Computed values

HSE06 predicts that a missing Al atom in rhombohedral LaAlO3 (spin magnetic moments of 1 and 0 μB in charge states 0 and -1, respectively) (remark: the same atoms are lower as another defect; one charge is never the lowest (negative U); such values missed their lab check) has a 1D effective phonon energy ħΩ, charge 0, 0/-1 CCD of 21 meV, a Franck–Condon energy EFC in final charge state -1, from the ground-state geometry of initial charge state 0 of 1.59 eV, a Huang–Rhys S of the final charge state -1 after a vertical transition at the geometry of charge state 0 of 49, a 1D effective phonon energy ħΩ, charge -1, 0/-1 CCD of 28 meV and a PL band width W(0 K) for electron capture by the 0 state of 0.51 eV.

HISS predicts that Y on the In site in c-In2O3 (In site type: 6 × O at mean 2.19 Å, spin polarization 1 μB at q = +1 and 0 μB at q = 0) (remark: such values missed their lab check) has a 1D effective phonon energy ħΩ, charge +1, +1/0 CCD of 26 meV, a Franck–Condon energy EFC in final charge state 0, from the ground-state geometry of initial charge state +1 of 1.46 eV, a Huang–Rhys S of the final charge state 0 after a vertical transition at the geometry of charge state +1 of 41, a 1D effective phonon energy ħΩ, charge 0, +1/0 CCD of 33 meV and a PL band width W(0 K) for electron capture by the +1 state of 0.53 eV.

r²SCAN predicts that the O self-interstitial in monoclinic Ga2O3 (spin magnetic moments of 1 and 0 μB in charge states +1 and 0, respectively) (remark: such values missed their lab check) has a 1D effective phonon energy ħΩ, charge +1, +1/0 CCD of 27 meV, a Franck–Condon energy EFC in final charge state 0, from the ground-state geometry of initial charge state +1 of 1.51 eV, a Huang–Rhys S of the final charge state 0 after a vertical transition at the geometry of charge state +1 of 37, a 1D effective phonon energy ħΩ, charge 0, +1/0 CCD of 37 meV and a PL band width W(0 K) for electron capture by the +1 state of 0.57 eV.

HSE06 gives Fe on the Mg site in periclase (MgO) (spin magnetic moments of 4 and 5 μB in charge states +2 and +1, respectively) (remark: such values missed their lab check) a 1D effective phonon energy ħΩ, charge +2, +2/+1 CCD of 57 meV, a Franck–Condon energy EFC in final charge state +1, from the ground-state geometry of initial charge state +2 of 1.49 eV, a Huang–Rhys S of the final charge state +1 after a vertical transition at the geometry of charge state +2 of 23, a 1D effective phonon energy ħΩ, charge +1, +2/+1 CCD of 59 meV and a PL band width W(0 K) for electron capture by the +2 state of 0.80 eV.

r²SCAN gives Cl on the O site in monoclinic ZrO2 (on O bonded to 3 Zr at 2.09 Å on average, magnetization 0 μB per cell at charge +3 and 1 μB per cell at charge +2, not the lowest-energy form at charge +2) (remark: it has rearranged away from the named sites; the same atoms are lower as another defect; one charge is never the lowest (negative U); one vibration describes it poorly; one charge would lose its carrier to a band; such values missed their lab check) a 1D effective phonon energy ħΩ, charge +3, +3/+2 CCD of 32 meV, a Huang–Rhys S of the final charge state +2 after a vertical transition at the geometry of charge state +3 of 120, a 1D effective phonon energy ħΩ, charge +2, +3/+2 CCD of 26 meV and a PL band width W(0 K) for electron capture by the +3 state of 0.77 eV.

r²SCAN predicts that a missing Ge atom in alpha-quartz GeO2 (N↑ − N↓ equivalent to 1 μB at q = -1 and 0 μB at q = -2, higher-lying local minimum at q = -1) (remark: one charge is never the lowest (negative U); one vibration describes it poorly; such values missed their lab check) has a 1D effective phonon energy ħΩ, charge -1, -1/-2 CCD of 21 meV, a Huang–Rhys S of the final charge state -2 after a vertical transition at the geometry of charge state -1 of 34 and a 1D effective phonon energy ħΩ, charge -2, -1/-2 CCD of 44 meV.

HSE06 gives Sc on the Hf site in zircon-type HfSiO4 (spin magnetic moments of 2 and 1 μB in charge states +1 and 0, respectively) (remark: the same atoms are lower as another defect; such values missed their lab check) a 1D effective phonon energy ħΩ, charge +1, +1/0 CCD of 31 meV, a Franck–Condon energy EFC in final charge state 0, from the ground-state geometry of initial charge state +1 of 1.21 eV, a Huang–Rhys S of the final charge state 0 after a vertical transition at the geometry of charge state +1 of 26, a 1D effective phonon energy ħΩ, charge 0, +1/0 CCD of 39 meV and a PL band width W(0 K) for electron capture by the +1 state of 0.53 eV.

r²SCAN predicts that In on the Hf site paired with Lu on the Hf site in monoclinic HfO2 (space group No. 14) (N↑ − N↓ equivalent to 1 μB at q = -1 and 0 μB at q = -2, higher-lying local minimum at q = -2) (remark: one charge is never the lowest (negative U); the pair isn't bound at some charges; such values missed their lab check) has a 1D effective phonon energy ħΩ, charge -1, -1/-2 CCD of 18 meV, a Franck–Condon energy EFC in final charge state -2, from the ground-state geometry of initial charge state -1 of 0.73 eV, a Huang–Rhys S of the final charge state -2 after a vertical transition at the geometry of charge state -1 of 19, a 1D effective phonon energy ħΩ, charge -2, -1/-2 CCD of 29 meV and a PL band width W(0 K) for electron capture by the -1 state of 0.49 eV.

DD-r2SCAN predicts that a missing Zn atom in sphalerite (ZnS) (spin magnetic moments of 0 and 1 μB in charge states 0 and -1, respectively) (remark: one charge is never the lowest (negative U); one vibration describes it poorly; such values missed their lab check) has a 1D effective phonon energy ħΩ, charge 0, 0/-1 CCD of 44 meV, a Huang–Rhys S of the final charge state -1 after a vertical transition at the geometry of charge state 0 of 88 and a 1D effective phonon energy ħΩ, charge -1, 0/-1 CCD of 29 meV.

r²SCAN predicts that Sn on the P site in zinc-blende GaP (space group No. 216) (spin magnetic moments of 2 and 1 μB in charge states +1 and 0, respectively) (remark: the spin is unsure; such values missed their lab check) has a 1D effective phonon energy ħΩ, charge +1, +1/0 CCD of 18 meV, a Franck–Condon energy EFC in final charge state 0, from the ground-state geometry of initial charge state +1 of 0.16 eV, a Huang–Rhys S of the final charge state 0 after a vertical transition at the geometry of charge state +1 of 6.7, a 1D effective phonon energy ħΩ, charge 0, +1/0 CCD of 22 meV and a PL band width W(0 K) for electron capture by the +1 state of 0.16 eV.

HSE06 predicts that Be on B's site in h-BN (space group P63/mmc) (net spin 1 μB at charge 0 and 0 μB at charge -1) (remark: such values missed their lab check) has a 1D effective phonon energy ħΩ, charge 0, 0/-1 CCD of 108 meV, a Franck–Condon energy EFC in final charge state -1, from the ground-state geometry of initial charge state 0 of 0.37 eV, a Huang–Rhys S of the final charge state -1 after a vertical transition at the geometry of charge state 0 of 2.5, a 1D effective phonon energy ħΩ, charge -1, 0/-1 CCD of 134 meV and a PL band width W(0 K) for electron capture by the 0 state of 0.58 eV.

DD-r2SCAN gives Al on the Ti site in rutile TiO2 (space group No. 136) (spin magnetic moments of 1 and 0 μB in charge states 0 and -1, respectively) (remark: depends on the cell's size; such values missed their lab check) a 1D effective phonon energy ħΩ, charge 0, 0/-1 CCD of 25 meV, a Franck–Condon energy EFC in final charge state -1, from the ground-state geometry of initial charge state 0 of 1.44 eV, a Huang–Rhys S of the final charge state -1 after a vertical transition at the geometry of charge state 0 of 45, a 1D effective phonon energy ħΩ, charge -1, 0/-1 CCD of 28 meV and a PL band width W(0 K) for electron capture by the 0 state of 0.53 eV.

r²SCAN gives Sn on the Ga site paired with a missing In atom in InGaZnO4 (space group No. 10) (cations ordered, In site, first shell of 6 O with mean distance 2.19 Å, m_tot = 2 μB at q = 0 and 1 μB at q = -1) (remark: one charge is never the lowest (negative U); the same atoms are lower as another defect; such values missed their lab check) a 1D effective phonon energy ħΩ, charge 0, 0/-1 CCD of 22 meV, a Franck–Condon energy EFC in final charge state -1, from the ground-state geometry of initial charge state 0 of 0.41 eV, a Huang–Rhys S of the final charge state -1 after a vertical transition at the geometry of charge state 0 of 9.8, a 1D effective phonon energy ħΩ, charge -1, 0/-1 CCD of 24 meV and a PL band width W(0 K) for electron capture by the 0 state of 0.35 eV.

r²SCAN predicts that Co on the La site in hexagonal La2O3 (spin magnetic moments of 5 and 6 μB in charge states +3 and +2, respectively) (remark: the same atoms are lower as another defect; may be a broken-symmetry spin state; the spin is unsure; one charge would lose its carrier to a band; such values missed their lab check) has a 1D effective phonon energy ħΩ, charge +3, +3/+2 CCD of 13 meV, a Franck–Condon energy EFC in final charge state +2, from the ground-state geometry of initial charge state +3 of 0.76 eV, a Huang–Rhys S of the final charge state +2 after a vertical transition at the geometry of charge state +3 of 32, a 1D effective phonon energy ħΩ, charge +2, +3/+2 CCD of 17 meV and a PL band width W(0 K) for electron capture by the +3 state of 0.35 eV.

r²SCAN gives Si on the Y site in cubic Y2O3 (Y site type: 6 × O at mean 2.28 Å, spin polarization 1 μB at q = +2 and 0 μB at q = +1) (remark: such values missed their lab check) a 1D effective phonon energy ħΩ, charge +2, +2/+1 CCD of 28 meV, a Franck–Condon energy EFC in final charge state +1, from the ground-state geometry of initial charge state +2 of 1.08 eV, a Huang–Rhys S of the final charge state +1 after a vertical transition at the geometry of charge state +2 of 27, a 1D effective phonon energy ħΩ, charge +1, +2/+1 CCD of 35 meV and a PL band width W(0 K) for electron capture by the +2 state of 0.54 eV.

r²SCAN predicts that B on the Ga site paired with Li on the Ga site in wurtzite GaN (space group No. 186) (spin magnetic moments of 1 and 0 μB in charge states -1 and -2, respectively) (remark: such values missed their lab check) has a 1D effective phonon energy ħΩ, charge -1, -1/-2 CCD of 39 meV, a Franck–Condon energy EFC in final charge state -2, from the ground-state geometry of initial charge state -1 of 0.71 eV, a Huang–Rhys S of the final charge state -2 after a vertical transition at the geometry of charge state -1 of 13, a 1D effective phonon energy ħΩ, charge -2, -1/-2 CCD of 49 meV and a PL band width W(0 K) for electron capture by the -1 state of 0.48 eV.